compound; space group; system; functional; remark; A_iso(¹¹⁵In) [MHz]; axial hyperfine parameter b for indium-115 (with A∥ = a + 2b) [MHz]
bixbyite diindium trioxide; Ia-3, no. 206; N in an interstitial position, charge 0, spin 1/2, about C1 symmetry, nucleus: In with 6 O at 2.07 to 2.30 Å, 2.99 Å from the atom with the most spin; DD-PBE0 on HSE06 geometries; the isotropic part lacks core polarization; -47.8; 0.95
indium gallium zinc oxide; P2/m, no. 10; In-site vacancy complexed with a Ga antisite on the Zn site, Ga and Zn ordered in rows, charge -1, spin 1/2, on the In site with 6 O at a mean 2.19 Å, about Cs symmetry, nucleus: In with 6 O at 2.10 to 2.27 Å, 2.22 Å from the atom with the most spin, mean of 2 alike; DD-PBE0 on HSE06 geometries; the isotropic part lacks core polarization; -77.1; -2.11